{"formula": "rhombohedral PbSSnTe", "sg": "R3m", "xc": "GGA-PBE", "remark": "without LO-TO splitting", "top optical phonon [cm-1]": 160}